DFT results

DFT-r2SCAN run on Hf2Al3NbC6 (C2) (remark: doubtful: it includes the strain energy of another functional's geometry) finished: mixing enthalpy with respect to C2/m Hf5NbC6 and C2/m Al5NbC6 = 104.1 meV atom⁻¹